Simulation summary

Formula	Symmetry	Case	Method	Remark	Result
Mn2AlB2 MAB phase	-	Ga-on-B substitution, 1 of 10 replaced	SCAN+rVV10	-	electronic density of states near the Fermi level (within about 0.4 eV) 0.445 states/eV per atom; spin polarisation in the vicinity of the Fermi level -49.51 %; net spin magnetisation per cell 26.4 μB; largest local spin magnetic moment μ_spin 2.994 μB
In2SSeTe	-	neutral In vacancy (5-fold site) in a sheet, 35-atom cell, chemical potentials of the pure elements	DFT (r2SCAN)	doubtful: the cells may differ in a second way, such as a distortion that only some of them made, so their differences needn't come from the stated change	defect formation energy 1.6 eV
Hf2Nb4CN5	P3m1	neutral N vacancy (site 1 of 5), 48-atom cell, chemical potentials of the pure elements	PET-OMAD-S (machine-learned potential)	-	defect formation energy 2.3 eV
Zr4ZnGa	P4/mcc	-	DFT (PBEsol)	-	formation enthalpy -0.3 eV/atom
HfTiCu	P4/mmm	Ta-on-Hf substitution, 1 of 8 replaced	SG4	-	electronic density of states near the Fermi level (within about 0.4 eV) 0.768 states/eV per atom
Mg5Zn3O8	P2/m	Li substituting for Mg (site 2 of 3), 1 in 10	r2SCAN+D3(BJ)	-	computed largest spacing between adjacent energy levels near the Fermi level 3.771 eV; computed energy separation between the highest filled and lowest empty states 0.000 eV
Fe2NiPt	P4/mmm	-	MACE-MPA-0 (machine-learned potential)	-	ΔH_mix relative to FePt (P4/mmm) and FeNi (P4/mmm) -11.77 meV atom⁻¹
BaLaNi2As2	P-3m1	Sb substituting for As, 1 in 8	hybrid DFT (HSE06)	-	electronic density of states near the Fermi level (within about 0.4 eV) 0.304 states/eV per atom
AsS2	-	neutral S vacancy (next to 1 S) in a sheet, S-rich case, periodic cell with 30 atoms	DFT (r2SCAN)	doubtful: it includes the strain energy of another functional's geometry	defect formation energy 0.8 eV
Mg3Rh2PdIn3	P-62m	Co-on-Rh substitution, 1 of 6 replaced	hybrid DFT (HSE06)	-	ΔE_sub 1.8 eV
full-Heusler MnCo2Al	-	Sc-on-Co substitution, 1 of 16 replaced	DFT (r2SCAN)	-	electronic density of states near the Fermi level (within about 0.4 eV) 0.714 states/eV per atom; spin polarisation in the vicinity of the Fermi level 7.03 %; net spin magnetisation per cell 34.59 μB; largest local spin magnetic moment μ_spin 3.089 μB
CsKAgSb	P21/m	Ge substituting for Sb, 1 in 8	DFT (r2SCAN)	-	net spin magnetisation per cell 1 μB; largest local spin magnetic moment μ_spin 0.259 μB